Relaxed structures from a DFT study of an O vacancy near the interface of SiO2 on the polar faces of GaN

They can include metastable forms and reference structures, such as a clean host or a free molecule. Learned potentials proposed many of the starting structures, and made any amorphous part.

A reaction's end (Ga79H7N75O72Si33, charge +1), relaxed in HSE06:
266
Lattice="11.4786 0 0 -0.4415 11.4701 0 0.483 -0.349 25.1699" pbc="T T T"
N 2.297 8.865 0.439
N 8.438 7.226 0.498
N 4.575 11.102 0.625
N 9.368 4.195 0.69
N 6.239 4.884 0.729
N 3.221 5.757 0.691
N 0.107 6.493 0.696
N 5.41 8.046 0.677
N 1.869 0.47 0.839
N 0.999 3.481 0.836
N 10.695 9.574 0.817
N 7.704 10.364 0.838
N 10.295 1.196 0.891
N 7.181 1.923 0.89
N 4.098 2.726 0.954
Ga 8.003 5.44 1.265
Ga 1.863 7.069 1.263
Ga 10.249 7.745 1.255
Ga 7.202 8.559 1.347
Ga 4.039 9.337 1.265
Ga 1.009 10.101 1.325
Ga 6.759 0.123 1.424
Ga 3.678 0.905 1.374
Ga 8.966 2.444 1.434
Ga 2.752 4.01 1.423
Ga 11.111 4.752 1.356
Ga 4.989 6.198 1.371
Ga 0.543 1.718 1.494
Ga 5.865 3.193 1.525
Ga 9.445 10.901 1.493
N 8.046 5.505 3.244
N 1.887 7.054 3.237
N 10.239 7.783 3.233
N 4.079 9.322 3.226
N 3.666 0.895 3.329
N 11.135 4.732 3.306
N 4.977 6.267 3.298
N 7.178 8.545 3.28
N 1.009 10.077 3.276
N 6.737 0.126 3.352
N 0.569 1.686 3.408
N 8.938 2.445 3.378
N 5.856 3.199 3.429
N 2.757 3.988 3.351
N 9.403 10.853 3.408
Ga 3.204 5.778 3.946
Ga 0.108 6.528 3.904
Ga 8.499 7.265 3.94
Ga 5.405 8.053 3.936
Ga 2.329 8.819 3.939
Ga 10.728 9.547 3.948
Ga 1.893 0.384 3.971
Ga 10.276 1.178 4.025
Ga 7.18 1.914 4.016
Ga 4.07 2.691 4.004
Ga 0.988 3.483 3.991
Ga 9.365 4.248 3.96
Ga 6.306 5.005 3.981
Ga 7.628 10.321 3.985
Ga 4.528 11.087 3.977
N 1.884 0.384 5.914
N 7.164 1.919 5.941
N 4.067 2.696 5.944
N 0.988 3.466 5.917
N 9.361 4.248 5.903
N 6.294 5.006 5.918
N 3.22 5.766 5.885
N 0.117 6.525 5.867
N 8.496 7.279 5.893
N 5.416 8.052 5.893
N 2.34 8.83 5.888
N 10.737 9.559 5.893
N 7.626 10.326 5.926
N 4.534 11.092 5.924
N 10.276 1.166 5.963
Ga 8.931 2.456 6.538
Ga 11.138 4.734 6.528
Ga 1.896 7.039 6.505
Ga 10.262 7.793 6.537
Ga 9.407 10.822 6.548
Ga 6.746 0.132 6.573
Ga 3.639 0.897 6.56
Ga 0.585 1.677 6.566
Ga 5.847 3.22 6.557
Ga 2.74 3.998 6.556
Ga 8.044 5.511 6.591
Ga 4.974 6.272 6.574
Ga 7.18 8.547 6.574
Ga 4.101 9.312 6.578
Ga 1.004 10.083 6.577
N 1.921 7.043 8.427
N 6.757 0.137 8.52
N 3.635 0.9 8.504
N 0.6 1.667 8.515
N 8.914 2.453 8.459
N 5.837 3.228 8.497
N 2.711 4.008 8.491
N 11.133 4.713 8.466
N 8.025 5.507 8.548
N 4.982 6.27 8.53
N 10.256 7.796 8.485
N 7.191 8.554 8.53
N 4.12 9.313 8.544
N 1.009 10.09 8.545
N 9.429 10.808 8.49
Ga 10.262 1.172 9.011
Ga 0.151 6.518 8.998
Ga 7.157 1.948 9.13
Ga 4.043 2.727 9.063
Ga 9.365 4.22 9.126
Ga 2.325 8.793 9.141
Ga 4.539 11.131 9.126
Ga 1.899 0.394 9.229
Ga 0.968 3.458 9.185
Ga 6.258 4.983 9.241
Ga 3.207 5.77 9.177
Ga 8.505 7.281 9.197
Ga 5.455 8.023 9.205
Ga 10.742 9.541 9.208
Ga 7.668 10.339 9.164
N 10.228 1.183 10.883
N 3.983 2.757 10.944
N 0.216 6.519 10.86
N 7.119 1.956 11.073
N 9.35 4.207 11.06
N 3.221 5.764 11.097
N 2.368 8.8 11.086
N 7.737 10.368 11.106
N 4.529 11.149 11.105
N 0.89 3.428 11.201
N 6.212 4.954 11.248
N 8.504 7.269 11.169
N 5.479 8.052 11.218
N 10.787 9.485 11.244
N 1.925 0.405 11.277
Ga 4.122 9.339 11.468
Ga 11.097 4.843 11.599
Ga 6.796 0.16 11.692
Ga 3.742 1.047 11.732
Ga 0.428 1.57 11.7
Ga 8.918 2.415 11.655
Ga 5.714 3.118 11.723
Ga 10.343 7.593 11.665
Ga 9.535 10.908 11.668
Ga 2.709 3.996 11.785
Ga 8.015 5.449 11.77
Ga 1.887 6.999 11.777
Ga 7.268 8.62 11.877
Ga 1.092 10.033 11.922
Ga 4.909 6.266 11.955
O 10.621 6.046 13.047
O 10.971 0.345 13.165
O 4.874 2.06 13.207
H 2.716 3.922 13.315
H 1.665 6.939 13.29
O 6.657 -0.148 13.433
O 8.956 2.001 13.417
O 8.185 5.309 13.558
O 7.412 8.955 13.664
O 1.487 9.772 13.665
O 4.799 6.383 13.778
Si 9.838 0.94 14.238
Si 9.605 5.58 14.241
Si 7.09 10.372 14.385
O 8.518 11.128 14.721
Si 4.955 2.424 14.815
O 6.06 3.629 14.891
O 3.161 8.066 14.916
Si 2.393 9.486 14.949
O 10.148 4.253 14.96
O 3.562 10.621 14.969
Si 3.938 6.666 15.114
O 3.512 2.915 15.348
O 2.826 5.481 15.305
O 9.626 6.821 15.28
O 10.593 1.685 15.454
O 5.42 1.192 15.737
O 0.985 3.503 15.683
O 6.131 10.252 15.698
Si 10.898 3.207 15.928
Si 2.492 4.029 15.928
O 7.382 5.828 16.048
Si 4.758 11.07 15.968
Si 6.783 4.303 16.177
O 1.545 9.559 16.311
Si 8.531 6.931 16.448
O 4.796 6.768 16.529
O 7.908 3.286 16.716
O 8.203 8.507 16.68
O 10.52 9.842 16.883
O 5.635 4.436 17.317
O 10.357 3.345 17.467
O 2.608 4.15 17.513
Si 0.517 9.575 17.524
Si 9.039 9.631 17.506
O 4.281 10.775 17.486
O 8.133 10.958 17.697
Si 5.286 5.932 17.851
O 9.13 6.458 17.875
Si 8.833 3.198 18.048
O 0.578 8.163 18.34
O 0.928 10.777 18.549
O 6.615 6.423 18.694
O 8.588 1.815 18.828
Si 2.767 4.874 18.923
O 4.079 5.828 18.918
Si 4.909 -0.199 19.008
Si 8.033 0.314 18.995
O 9.394 9.19 19.033
O 8.372 4.353 19.101
Si 8.147 5.958 19.063
O 6.444 0.26 19.169
O 4.003 1.127 19.25
O 1.49 5.803 19.272
Si 1.021 7.303 19.639
O 2.946 3.642 19.936
O 4.065 10.037 20.018
Si 1.219 -0.148 20.068
Si 3.141 2.081 20.239
O 1.658 1.397 20.262
O 2.284 8.048 20.328
O 8.182 11.096 20.348
Si 9.45 10.106 20.37
O 8.612 6.61 20.464
O 10.733 11.072 20.52
O 11.242 7.156 20.677
Si 2.909 9.393 20.965
O 1.733 10.49 21.073
Si 9.77 7.376 21.292
O 9.455 8.954 21.493
O 3.98 2.148 21.622
O 5.303 -0.032 22.39
O 3.328 8.986 22.517
Si 4.8 1.453 22.786
O 9.658 6.8 22.838
O 4.939 4.508 23.484
O 11.051 4.601 23.532
O 2.345 5.071 23.533
O 1.167 7.646 23.488
H 5.705 8.903 23.476
O 6.014 2.211 23.556
O 9.755 2.233 23.619
O 8.354 4.428 23.629
O 6.954 6.56 23.616
O 1.089 1.172 23.725
O 7.258 11.11 23.749
O 4.297 6.955 23.777
O 8.14 8.622 23.818
Si 2.303 8.714 23.786
O 9.848 10.644 23.817
O 3.668 1.039 23.936
Ga 6.599 3.982 23.95
Ga 0.767 5.901 23.906
Si 8.511 7.046 23.936
O 1.63 10.197 23.869
Ga 5.512 10.788 23.906
Si 9.784 3.775 24.038
Ga 10.825 0.886 24.091
Si 3.787 5.406 24.068
Si 5.756 7.541 24.116
Si 8.405 10.141 24.248
Si 2.284 0.277 24.253
H 7.639 1.555 25.037
H 1.486 3.074 24.985
H 11.135 9.344 24.972
H 4.656 2.388 25.11

A reaction's end (Ga79H7N75O72Si33, charge +1), relaxed in HSE06:
266
Lattice="11.4786 0 0 -0.4415 11.4701 0 0.483 -0.349 25.1699" pbc="T T T"
N 8.442 7.249 0.504
N 2.281 8.875 0.477
N 9.373 4.22 0.689
N 6.245 4.896 0.723
N 3.235 5.797 0.676
N 0.113 6.513 0.71
N 5.407 8.063 0.731
N 4.562 11.092 0.659
N 1.879 0.484 0.828
N 1.012 3.507 0.831
N 10.705 9.605 0.818
N 10.308 1.228 0.894
N 7.183 1.937 0.881
N 7.72 10.387 0.852
N 4.108 2.741 0.962
Ga 8.003 5.464 1.263
Ga 1.867 7.072 1.294
Ga 10.245 7.77 1.26
Ga 4.062 9.37 1.322
Ga 6.731 0.133 1.388
Ga 3.714 0.9 1.371
Ga 8.959 2.463 1.427
Ga 2.773 4.033 1.413
Ga 11.113 4.766 1.362
Ga 5.014 6.228 1.363
Ga 7.206 8.585 1.362
Ga 1.005 10.138 1.367
Ga 0.559 1.74 1.494
Ga 5.876 3.206 1.521
Ga 9.445 10.934 1.501
N 8.051 5.521 3.246
N 10.244 7.801 3.238
N 6.741 0.141 3.347
N 3.666 0.911 3.339
N 2.762 4.008 3.345
N 11.138 4.747 3.31
N 4.983 6.277 3.302
N 1.89 7.066 3.253
N 7.185 8.561 3.296
N 4.075 9.328 3.275
N 1.012 10.095 3.297
N 0.578 1.703 3.408
N 8.941 2.461 3.375
N 5.862 3.212 3.429
N 9.411 10.873 3.415
Ga 0.108 6.542 3.912
Ga 8.502 7.28 3.945
Ga 5.412 8.06 3.947
Ga 1.902 0.407 3.983
Ga 10.281 1.199 4.025
Ga 7.182 1.921 4.01
Ga 4.076 2.706 3.999
Ga 0.997 3.501 3.991
Ga 9.365 4.261 3.96
Ga 6.31 5.016 3.98
Ga 3.215 5.79 3.953
Ga 2.33 8.831 3.963
Ga 10.726 9.564 3.959
Ga 7.628 10.344 3.983
Ga 4.536 11.105 3.98
N 1.887 0.396 5.924
N 7.168 1.93 5.941
N 4.07 2.709 5.945
N 0.993 3.478 5.918
N 9.366 4.259 5.905
N 6.299 5.016 5.922
N 3.224 5.778 5.891
N 0.12 6.536 5.875
N 8.502 7.289 5.9
N 5.421 8.06 5.906
N 2.339 8.84 5.908
N 10.74 9.57 5.902
N 7.63 10.338 5.929
N 4.538 11.104 5.933
N 10.281 1.18 5.964
Ga 8.933 2.467 6.537
Ga 11.141 4.743 6.53
Ga 1.899 7.046 6.514
Ga 10.265 7.803 6.543
Ga 9.409 10.836 6.549
Ga 6.75 0.144 6.572
Ga 3.645 0.91 6.561
Ga 0.588 1.69 6.569
Ga 5.852 3.23 6.556
Ga 2.745 4.008 6.558
Ga 8.048 5.52 6.592
Ga 4.98 6.281 6.579
Ga 7.185 8.559 6.576
Ga 4.106 9.322 6.582
Ga 1.006 10.096 6.586
N 1.924 7.049 8.436
N 6.761 0.145 8.522
N 3.638 0.908 8.507
N 0.604 1.675 8.52
N 8.918 2.46 8.46
N 5.84 3.235 8.499
N 2.714 4.016 8.494
N 11.137 4.72 8.47
N 4.985 6.275 8.536
N 10.26 7.803 8.491
N 7.195 8.56 8.535
N 9.433 10.817 8.492
N 8.028 5.513 8.551
N 4.123 9.319 8.552
N 1.012 10.097 8.554
Ga 10.265 1.18 9.012
Ga 0.154 6.524 9.004
Ga 7.162 1.955 9.128
Ga 4.046 2.735 9.062
Ga 9.369 4.226 9.128
Ga 2.329 8.799 9.145
Ga 4.543 11.139 9.123
Ga 1.903 0.401 9.23
Ga 0.972 3.465 9.187
Ga 6.261 4.989 9.242
Ga 3.212 5.776 9.18
Ga 8.509 7.285 9.197
Ga 5.458 8.028 9.207
Ga 10.743 9.548 9.209
Ga 7.672 10.347 9.162
N 10.232 1.187 10.886
N 3.984 2.762 10.944
N 0.218 6.523 10.867
N 7.124 1.959 11.074
N 9.354 4.208 11.064
N 3.225 5.767 11.101
N 2.371 8.803 11.093
N 7.741 10.371 11.104
N 4.533 11.153 11.102
N 0.895 3.432 11.206
N 8.509 7.267 11.17
N 5.481 8.052 11.226
N 10.787 9.488 11.244
N 1.928 0.406 11.284
N 6.214 4.958 11.255
Ga 4.128 9.344 11.464
Ga 11.101 4.844 11.602
Ga 6.798 0.162 11.686
Ga 3.745 1.05 11.726
Ga 0.432 1.575 11.698
Ga 8.921 2.417 11.658
Ga 5.717 3.121 11.715
Ga 10.344 7.598 11.665
Ga 9.538 10.911 11.666
Ga 2.713 4 11.788
Ga 8.018 5.449 11.772
Ga 1.891 7 11.781
Ga 7.273 8.62 11.867
Ga 1.091 10.033 11.922
Ga 4.909 6.267 11.965
O 10.625 6.038 13.056
O 10.973 0.344 13.168
O 4.877 2.046 13.197
H 2.724 3.932 13.318
H 1.674 6.92 13.294
O 6.662 -0.166 13.427
O 8.954 1.995 13.42
O 8.188 5.293 13.562
O 7.435 8.941 13.655
O 1.45 9.732 13.669
O 4.774 6.367 13.795
Si 9.838 0.933 14.237
Si 9.608 5.567 14.245
Si 7.102 10.355 14.37
O 8.521 11.118 14.721
Si 4.951 2.401 14.802
O 6.048 3.611 14.892
O 3.122 8.029 14.949
Si 2.376 9.459 14.94
O 3.564 10.579 14.915
O 10.15 4.244 14.974
Si 3.92 6.639 15.136
O 3.502 2.874 15.337
O 9.616 6.805 15.288
O 2.825 5.442 15.36
O 10.583 1.671 15.464
O 5.417 1.159 15.712
O 0.979 3.48 15.711
O 6.133 10.219 15.676
Si 10.889 3.191 15.941
Si 4.757 11.035 15.914
Si 2.494 3.978 15.951
O 7.36 5.816 16.049
Si 6.77 4.288 16.175
O 1.546 9.575 16.313
Si 8.512 6.914 16.446
O 4.78 6.755 16.552
O 7.898 3.276 16.717
O 8.185 8.491 16.678
O 10.504 9.829 16.853
O 5.622 4.413 17.318
O 4.267 10.732 17.429
O 10.343 3.326 17.48
O 2.633 4.038 17.543
Si 0.492 9.543 17.5
Si 9.025 9.622 17.487
O 8.12 10.949 17.68
Si 5.265 5.902 17.862
O 9.104 6.441 17.877
Si 8.816 3.183 18.054
O 0.538 8.099 18.273
O 0.903 10.715 18.566
O 6.589 6.398 18.711
O 8.561 1.798 18.829
Si 4.887 -0.196 18.927
Si 2.764 4.792 18.94
O 4.056 5.777 18.929
Si 8.012 0.294 18.979
O 9.401 9.194 19.012
O 6.419 0.23 19.137
O 3.978 1.121 19.145
O 8.357 4.337 19.108
Si 8.126 5.941 19.068
O 1.458 5.716 19.234
Si 0.972 7.218 19.559
O 4.003 10.038 19.946
O 2.959 3.593 19.995
Si 1.181 -0.175 20.07
O 2.283 7.969 20.19
O 1.716 1.325 20.31
Si 3.199 2.023 20.254
O 8.14 11.06 20.332
Si 9.431 10.101 20.356
O 8.598 6.608 20.458
O 10.685 11.112 20.503
O 11.234 7.117 20.644
Si 2.822 9.349 20.782
O 1.637 10.365 21.067
Si 9.765 7.359 21.287
O 9.487 8.945 21.469
O 4.131 1.987 21.564
H 3.781 7.942 22.39
O 3.28 8.787 22.384
O 5.253 -0.19 22.535
Si 4.896 1.35 22.828
O 9.647 6.795 22.829
O 6.08 2.228 23.503
O 4.962 4.576 23.469
O 11.071 4.629 23.536
O 2.38 5.22 23.483
O 1.117 7.716 23.525
O 9.777 2.281 23.604
O 8.36 4.489 23.636
O 6.922 6.693 23.64
O 1.106 1.143 23.703
O 4.326 7.059 23.742
O 8.242 8.669 23.813
O 1.888 10.261 23.768
Ga 5.573 10.269 23.822
O 9.853 10.704 23.812
O 7.209 11.1 23.793
O 3.677 1.18 23.946
Ga 6.604 3.988 23.936
Ga 0.767 5.932 23.933
Si 8.502 7.078 23.937
Si 2.271 8.718 23.912
Si 9.787 3.819 24.039
Ga 10.838 0.933 24.098
Si 3.826 5.483 24.062
Si 5.776 7.791 24.135
Si 2.351 0.336 24.252
Si 8.414 10.192 24.259
H 7.607 1.553 25.027
H 1.494 3.094 24.981
H 11.117 9.378 24.976
H 4.644 2.385 25.117
